Calculated properties

At the PBEsol level, the Cr$_{Cd}$ defect in hexagonal cadmium(II) selenide (substituted fraction x = 1/18) (remark: doubtful: the moment doesn't fit the electron count, so bands are partly filled on this k-mesh) shows a net spin magnetisation per cell of 3.75 μB and a largest local magnetic moment (spin contribution) of 3.314 μB.
According to LAK, the Sn$_{Al}$ defect in tetragonal cuprous aluminum tetrabromide (CuAlBr$_{4}$) (P-42c, No. 112) (substituted fraction x = 1/4) (remark: doubtful) has a net spin magnetisation per cell of 1 μB.
According to BEEF-vdW, the neutral Va$_{Se}$ defect in triclinic H2 Hf1 Se2 (P-1, No. 2) (periodic cell with 35 atoms) (remark: doubtful) has a net spin magnetisation per cell of 0.322 μB and a largest local magnetic moment (spin contribution) of 0.038 μB.
At the BLYP level, the Ir$_{Ge}$ defect (site 5 of 6) in monoclinic germanium disulphide (GeS$_{2}$) (Pc, No. 7) (substituted fraction x = 1/12) shows a net spin magnetisation per cell of 1 μB and a largest local magnetic moment (spin contribution) of 0.394 μB.
At the PBEsol level, the Ru$_{Cu}$ defect in spinel GeCu$_{2}$O$_{4}$ (I4$_{1}$/amd, No. 141) (substituted fraction x = 1/8) (remark: doubtful: it relaxed to a cell whose proportions differ from the given one's by over 8%) shows a net spin magnetisation per cell of 2.54 μB and a largest local magnetic moment (spin contribution) of 1.825 μB.
At the PBEsol+D3(BJ) level, the N$_{O}$ defect (site 5 of 5) in triclinic Li4 O5 Te1 (P-1, No. 2) (substituted fraction x = 1/20) shows a net spin magnetisation per cell of 0.996 μB and a largest local magnetic moment (spin contribution) of 0.527 μB.
At the HSE06 level, the Bi$_{Mn}$ defect (5-fold site) in tetragonal trimanganese dinitride (Mn$_{3}$N$_{2}$) (I4/mmm, No. 139) (substituted fraction x = 1/24) shows a net spin magnetisation per cell of 0.910 μB and a largest local magnetic moment (spin contribution) of 3.662 μB.
According to r²SCAN+rVV10, the Cu$_{Ni}$ defect in orthorhombic Ca1 Ni2 O5 (Cmcm, No. 63) (doped with 25% copper) (remark: not the ground state; doubtful) has a net spin magnetisation per cell of 5.903 μB.
According to r²SCAN+rVV10, Sn substituting for Rh in KRhTe2 (R3m) (1 in 7) (remark: doubtful: the moment doesn't fit the electron count, so bands are partly filled on this k-mesh) has a net spin magnetisation per cell of 0.779 μB and a largest local magnetic moment (spin contribution) of 0.075 μB.
At the r²SCAN+rVV10 level, the Se$_{O}$ defect in rhombohedral Ni1 O6 Pb1 Sr3 (R-3c, No. 167) (substituted fraction x = 1/24) shows a net spin magnetisation per cell of 8 μB and a largest local magnetic moment (spin contribution) of 1.630 μB.
At the optB86b-vdW level, C substituting for N in InAl2NP2 (I-4m2) (1 in 5) shows a net spin magnetisation per cell of 0.989 μB and a largest local magnetic moment (spin contribution) of 0.283 μB.
According to vdW-DF2, the Sb$_{Pt}$ defect (next to 6 S) in a sheet of Pt3 S5 Se1 (substituted fraction x = 1/9) has a net spin magnetisation per cell of 1 μB and a largest local magnetic moment (spin contribution) of 0.101 μB.
According to LDA, the As$_{Te}$ defect (next to 1 Ag and 3 Mn) in trigonal Ag1 Mn1 Na1 Te2 (P3m1, No. 156) (substituted fraction x = 1/12) (remark: not the ground state) has a net spin magnetisation per cell of 29 μB and a largest local magnetic moment (spin contribution) of 4.645 μB.
At the r²SCAN level, the neutral Va$_{Bi}$ defect in hexagonal Au1 Bi1 Sr1 (P6$_{3}$mc, No. 186) (periodic cell with 24 atoms) (remark: doubtful: the moment doesn't fit the electron count, so bands are partly filled on this k-mesh) shows a net spin magnetisation per cell of 0.555 μB and a largest local magnetic moment (spin contribution) of 0.024 μB.
According to r²SCAN+rVV10, the Fe$_{Bi}$ defect (site 4 of 4) in monoclinic Bi8 Te3 (C2/m, No. 12) (substituted fraction x = 1/24) (remark: doubtful: the moment doesn't fit the electron count, so bands are partly filled on this k-mesh) has a net spin magnetisation per cell of 4.867 μB and a largest local magnetic moment (spin contribution) of 3.483 μB.
At the HSE06 level, the K$_{Ba}$ defect in tetragonal Ba2 Cu2 Nb1 Nd1 O8 (P4/mmm, No. 123) (substituted fraction x = 1/4) shows a net spin magnetisation per cell of 9 μB and a largest local magnetic moment (spin contribution) of 2.912 μB.
At the PBEsol+SOC level, the Ni$_{Zn}$ defect (site 1 of 2) in monoclinic Mg1 Se2 Zn1 (Cm, No. 8) (biaxially strained by +0.8% in the (10-10) plane ({211} in cubic notation), substituted fraction 1/8) shows a net spin magnetisation per cell of 1.997 μB, a largest local magnetic moment (spin contribution) of 1.166 μB and a largest single-atom μ$_{orb}$ (magnitude) of 0.146 μB.
According to rev-vdW-DF2, the Bi$_{Si}$ defect (site 2 of 7) in 21R-carborundum (doped with 14.3% bismuth) has a net spin magnetisation per cell of 0.992 μB and a largest local magnetic moment (spin contribution) of 0.347 μB.
According to r²SCAN+D3(BJ)-ATM, Ir substituting for Ge in chalcopyrite ZnGeP2 (I-42d) (1 in 8) (remark: doubtful) has a net spin magnetisation per cell of 0.961 μB and a largest local magnetic moment (spin contribution) of 0.258 μB.
At the PBEsol level, the neutral Va$_{Ag}$ defect in monoclinic Ag2 Cu1 Fr1 Se2 (C2/m, No. 12) (periodic cell with 24 atoms) (remark: doubtful) shows a net spin magnetisation per cell of 0.336 μB and a largest local magnetic moment (spin contribution) of 0.052 μB.
At the r²SCAN level, the Ru$_{Ta}$ defect in monoclinic strontium yttrium tantalate (Sr$_{2}$YTaO$_{6}$) (P2$_{1}$/c, No. 14) (substituted fraction x = 1/4) shows a net spin magnetisation per cell of 3 μB.
According to PBEsol, the Rh$_{Si}$ defect in orthorhombic disilicon dinitride oxide (Si$_{2}$N$_{2}$O) (Cmc2$_{1}$, No. 36) (substituted fraction x = 1/12) has a net spin magnetisation per cell of 1 μB and a largest local magnetic moment (spin contribution) of 0.505 μB.
At the PBEsol level, the neutral Cu$_{i}$ defect in hexagonal titanium orthosilicate (TiSiO$_{4}$) (P6$_{3}$mc, No. 186) (periodic cell with 36 atoms) shows a net spin magnetisation per cell of 0.998 μB and a largest local magnetic moment (spin contribution) of 0.286 μB.
According to PBEsol, the Se$_{Cl}$ defect (12-fold site) in hexagonal Ba2 Cl6 Sr1 (P-62m, No. 189) (substituted fraction x = 1/36) has a net spin magnetisation per cell of 1 μB and a largest local magnetic moment (spin contribution) of 0.667 μB.
According to r²SCAN, the neutral Va$_{O}$ defect (2-fold site) in trigonal Ba1 K2 Mn1 O8 V2 (P-3m1, No. 164) (periodic cell with 28 atoms) has a net spin magnetisation per cell of 10 μB and a largest local magnetic moment (spin contribution) of 4.304 μB.
According to BEEF-vdW, the Cl$_{O}$ defect (1-fold site) in orthorhombic selenious anhydride (SeO$_{2}$) (P2$_{1}$2$_{1}$2$_{1}$, No. 19) (substituted fraction x = 1/16) has a net spin magnetisation per cell of 1 μB and a largest local magnetic moment (spin contribution) of 0.388 μB.
At the HSE06 level, the neutral Va$_{As}$ defect (site 3 of 3) in rhombohedral Al7 As3 P2 Sb2 (R3m, No. 160) (periodic cell with 56 atoms) (remark: doubtful) shows a net spin magnetisation per cell of 0.500 μB and a largest local magnetic moment (spin contribution) of 0.024 μB.
According to r²SCAN+D3(BJ), Sr substituting for Na in NaMgLaWO6 (C2/m) (1 in 4) has a net spin magnetisation per cell of 1 μB and a largest local magnetic moment (spin contribution) of 0.173 μB.
According to r²SCANh, the P$_{Te}$ defect (site 2 of 2) in orthorhombic Ba4 Se1 Te3 (Pmmm, No. 47) (substituted fraction x = 1/12) has a net spin magnetisation per cell of 1 μB and a largest local magnetic moment (spin contribution) of 0.314 μB.
At the r²SCAN level, the Sb$_{Ca}$ defect in orthorhombic Ca2 I2 Li1 N2 Na3 (Fmmm, No. 69) (substituted fraction x = 1/6) shows a net spin magnetisation per cell of 1 μB and a largest local magnetic moment (spin contribution) of 0.189 μB.
According to mBEEF, the neutral Va$_{P}$ defect (next to 3 Al and 1 In) in trigonal Al1 As2 In2 P1 (P3m1, No. 156) (periodic cell with 48 atoms) (remark: doubtful: the moment doesn't fit the electron count, so bands are partly filled on this k-mesh) has a net spin magnetisation per cell of 0.778 μB and a largest local magnetic moment (spin contribution) of 0.044 μB.
According to r²SCAN, the Sn$_{Ga}$ defect in orthorhombic gallium orthovanadate (GaVO$_{4}$) (Cmcm, No. 63) (substituted fraction x = 1/6) has a net spin magnetisation per cell of 1 μB and a largest local magnetic moment (spin contribution) of 0.213 μB.